compound	space group	case	functional	remark	result
SnRh$_{2}$Ba	Pmmn, orthorhombic	-	LDA+SOC	-	electronic DOS in a window of about ±0.2 eV centered on the Fermi energy 0.544 states/eV per atom; relative energy vs. the R-3m polymorph 18.30 meV atom⁻¹
Pt$_{2}$WTiSi$_{4}$	P2/m, monoclinic	-	mBEEF	-	electronic DOS in a window of about ±0.2 eV centered on the Fermi energy 0.381 states/eV per atom
Ru9Al	P-6m2	-1.5% biaxial strain in the (11-20) plane, other dimensions held	MS1	-	electronic DOS in a window of about ±0.2 eV centered on the Fermi energy 0.712 states/eV per atom
Ti$_{2}$O	P4$_{2}$/mnm, tetragonal	-	hybrid DFT (HSE06)	-	electronic DOS in a window of about ±0.2 eV centered on the Fermi energy 0.424 states/eV per atom
Ge2SnSe2Te2	C2/m	-	rev-vdW-DF2	-	electronic DOS in a window of about ±0.2 eV centered on the Fermi energy 0.399 states/eV per atom
Sn$_{2}$CuPd$_{2}$Au	P3m1, trigonal	under uniaxial strain of +0.5% in the [1-100] direction	GAM	-	electronic DOS in a window of about ±0.2 eV centered on the Fermi energy 0.306 states/eV per atom; strain-induced change in total energy 0.017 meV atom⁻¹; σ (uniaxial, tension positive) 0.306 GPa
Au$_{4}$HfSc$_{5}$	P4/mmm, tetragonal	-	MGGAC	-	electronic DOS in a window of about ±0.2 eV centered on the Fermi energy 0.713 states/eV per atom
Y$_{4}$N$_{3}$	R-3m, rhombohedral	at 4 GPa	DFT (PBEsol)	-	electronic DOS in a window of about ±0.2 eV centered on the Fermi energy 0.220 states/eV per atom
InPt$_{4}$	Imma, orthorhombic	-	HSE03	doubtful	electronic DOS in a window of about ±0.2 eV centered on the Fermi energy 0.471 states/eV per atom
Ga$_{4}$Cu$_{2}$La$_{3}$	C2/m, monoclinic	-	HSE12	-	electronic DOS in a window of about ±0.2 eV centered on the Fermi energy 0.403 states/eV per atom
cubic Laves phase Ir$_{2}$U	-	-	mBEEF	-	electronic DOS in a window of about ±0.2 eV centered on the Fermi energy 1.495 states/eV per atom; electron spin polarization in an energy window around E$_{F}$ 43.82 %; largest atomic spin magnetic moment 1.680 μ_B
PdCoZr$_{4}$P$_{2}$	Pm, monoclinic	-	DFT (LDA)	-	electronic DOS in a window of about ±0.2 eV centered on the Fermi energy 0.713 states/eV per atom